Simulation summary

pre-reactive complex for the oxidative addition reaction W(CO)5 + NH3 → WH(NH2)(CO)5 in the gas phase, singlet spin state by PW6B95-D3(BJ)//ωB97X-D3(BJ) (remark: not checked against measurements) → enthalpy at 298 K relative to the separated reactants -131.3 kJ/mol
O-terminated TiN(111) (1 ML of O on the sites of the next N layer, with H on one third of the O atoms), surface Ti atom (bonded to 3 O, and to O of the adsorbate; 0.6 Å above the adsorbate-free surface's top heavy atom) beside adsorbed atomic O, adsorbed at an areal density of 1.08/nm² by PBEsol ΔSCF on r²SCAN+rVV10 geometries (remark: its lab check passed, but had no case like this; an idealized termination; its calibration, in a metal, may not carry over; a bond of the surface opens) → core-level Ti 2p3/2 binding energy (from the Fermi level, calibrated to one measured line) 455.94 eV
an O dangling bond (backed by one Si) near the interface of SiO2 on Si0.75Ge0.25(001) strained to Si, 5.3 Å into the amorphous SiO2 from interface 1, total charge 0, reaction: O-H + H′2 → O-H′ + HH′ by DFT (r2SCAN) (remark: one path at one site in one model; the reactants have a lower arrangement; the products have a lower arrangement; the same calculation in HSE06 missed its lab check) → reaction energy (final less initial state) -0.07 eV
bare Pnma-NiSi(010) (shortest cell edge along b), surface Si atom (bonded to 4 Ni and Si, and to N of the adsorbate; level with the adsorbate-free surface's top heavy atom) beside intact adsorbed pyridine, adsorbed at an areal density of 0.89/nm² by RPBE ΔSCF on r²SCAN+rVV10 geometries (remark: its lab check passed, but had no case like this; the thin slab distorts; the surface is metastable, as it has a lower form) → core-level Si 2p3/2 binding energy (from the Fermi level, calibrated to one measured line) 99.83 eV, core-level Si 2p3/2 binding-energy shift (relative to the substrate's own line) 0.15 eV
oxygen vacancy near the a-Al2O3/a-InGaZnO4 interface, at a depth of 5.1 Å in amorphous Al2O3 from interface 2, 3-fold coordinated by Al by hybrid DFT (HSE06) (remark: one site in one model; one charge is only metastable; includes a wider rearrangement of the stack; not converged with the cell's size; a lower structure may be missing; this method missed its lab check) → transition level above valence band of amorphous InGaZnO4 (+2/+1) 4.88 eV, transition level below conduction band of amorphous InGaZnO4 (+2/+1) -2.25 eV, transition level above valence band of amorphous Al2O3 (+2/+1) 4.57 eV, transition level below conduction band of amorphous Al2O3 (+2/+1) 0.87 eV, transition level above valence band of amorphous InGaZnO4 (+2/0) 3.99 eV, transition level below conduction band of amorphous InGaZnO4 (+2/0) -1.37 eV
amorphous In-Ga-Zn oxide (In:Ga:Zn = 3:1:1), O atom (bonded to 4 In; 3.29 Å from the defect) at interstitial H (charge -1; as a hydroxyl; nearest metals In at 2.6 Å, In at 2.6 Å, In at 3.2 Å, Ga at 3.3 Å and Zn at 3.7 Å) by LAK on r²SCAN geometries (remark: such values missed their lab check; a learned potential made the glass; metals trap two of the electrons, and in HSE06 such forms are almost never as stable as charge +1) → quadrupole coupling C_Q of ¹⁷O 1.73 MHz
Mo(110), with half a layer of O in threefold hollows (2×1), surface Mo atom (bonded to 2 O and 10 Mo, and to O of the adsorbate; 1.1 Å below the adsorbate-free surface's top heavy atom) beside intact adsorbed RuCpEt(CO)2, coverage 0.89 per nm² by PBEsol ΔSCF on r²SCAN+rVV10 geometries (remark: its lab check passed, but had no case like this) → core-level Mo 3d5/2 binding energy (from the Fermi level, calibrated to one measured line) 228.31 eV, core-level Mo 3d5/2 binding-energy shift (relative to the substrate's own line) 0.41 eV
amorphous In-Ga-Zn oxide (In:Ga:Zn = 1:3:6), In atom (neighbours O at 2.07, 2.11, 2.20, 2.21, 2.26 and 2.32 Å; nearest metal Ga at 2.94 Å; 3.72 Å from the defect) at an O vacancy (charge +1; the missing O was bonded to 2 Ga and 1 Zn; nearest metals Ga at 1.5 Å, Ga at 1.6 Å, Zn at 3.0 Å, Zn at 3.1 Å and Zn at 3.5 Å) by HSE06 on r²SCAN geometries (remark: not checked against measurements; a learned potential made the glass; this method's Ga and In couplings were 30 to 70% too small in two measured radicals; the isotropic part lacks core polarization; this form is never the stable one in HSE06) → isotropic ¹¹⁵In hyperfine coupling 57.1 MHz, principal ¹¹⁵In hyperfine value (smallest in size) 55.4 MHz, principal ¹¹⁵In hyperfine value (middle in size) 55.7 MHz, principal ¹¹⁵In hyperfine value (largest in size) 60.3 MHz